Calculated properties

| compound | system | method | remark | result |
|---|---|---|---|---|
| 5L WSe₂ (AbA/BcB/AbA/BcB/AbA) | registry given bottom first, anions in caps | r²SCAN+rVV10 | not checked against measurements | Γ-point valence band edge referenced to the upper vacuum level -5.038 eV; fraction of the VBM state localized on layer 1 from the bottom 6 %; fraction of the VBM state localized on layer 2 from the bottom 27 %; fraction of the VBM state localized on layer 3 from the bottom 35 %; fraction of the VBM state localized on layer 4 from the bottom 27 %; fraction of the VBM state localized on layer 5 from the bottom 6 % |
| heterobilayer with MoS₂ on top of polar CuGaP₂Se₆ | (2×2)/(1×1) supercell, lattice mismatch taken up by the polar layer, its dipole and Cu side facing MoS₂ | rev-vdW-DF2 with spin-orbit coupling | not checked against measurements | valence band maximum relative to the vacuum above (at Γ in the supercell's folded zone) -5.644 eV; fraction of the VBM state localized on layer 1 from the bottom 99 %; fraction of the VBM state localized on layer 2 from the bottom 1 %; CBM at Γ of the folded supercell Brillouin zone, referenced to the top vacuum level -4.742 eV; share of the CBM partial charge density in layer 1 from the bottom 93 %; share of the CBM partial charge density in layer 2 from the bottom 7 % |
| 5-layer stack of WS2 in AbA CaC BcB CaC AbA stacking | registry given bottom first, anions in caps | DFT (LDA) | not checked against measurements | valence band edge referenced to the upper vacuum level -5.369 eV; vacuum-aligned CBM (top-side vacuum reference) -4.410 eV |
| monolayer of GeSe isostructural with SnS | under +4% biaxial strain, relaxed from a polar initial structure | PBEsol with spin-orbit coupling | not checked against measurements | valence band maximum relative to the vacuum above (at 0.74 of the way from Γ to X) -4.906 eV; conduction band minimum relative to the vacuum above (at 0.79 of the way from Γ to X) -3.715 eV |
| 4-layer stack of BN in Ab Ca Ac Ca stacking | registry given bottom first, anions in caps | DFT (LDA) | not checked against measurements | valence band edge referenced to the upper vacuum level -6.126 eV; vacuum-aligned CBM (top-side vacuum reference) -1.990 eV |
| 5-layer stack of MoS2 in AbA BcB CaC AcA BaB stacking | registry given bottom first, anions in caps | rev-vdW-DF2 with spin-orbit coupling | not checked against measurements | Γ-point valence band edge referenced to the upper vacuum level -5.490 eV; fraction of the VBM state localized on layer 1 from the bottom 3 %; fraction of the VBM state localized on layer 2 from the bottom 19 %; fraction of the VBM state localized on layer 3 from the bottom 40 %; fraction of the VBM state localized on layer 4 from the bottom 31 %; fraction of the VBM state localized on layer 5 from the bottom 7 % |
| bilayer of PtSSe (S-Pt-Se from the bottom) on H-MoTe2 in AbA BcA stacking | stacking sequence read from the bottom up, capital letters denote anions, lattice-matched by strain | optB86b-vdW | not checked against measurements | valence band edge referenced to the upper vacuum level -4.858 eV; vacuum-aligned CBM (top-side vacuum reference) -4.275 eV |
| a parallel bilayer of SnSe2 in AbC BcA stacking | sites lettered from the bottom, anions in capitals | rev-vdW-DF2 with spin-orbit coupling | not checked against measurements | Γ-point valence band edge referenced to the upper vacuum level -6.063 eV; fraction of the VBM state localized on layer 1 from the bottom 50 %; fraction of the VBM state localized on layer 2 from the bottom 50 %; conduction band edge at M with respect to the vacuum level above the slab -5.696 eV; share of the CBM partial charge density in layer 1 from the bottom 50 %; share of the CBM partial charge density in layer 2 from the bottom 50 % |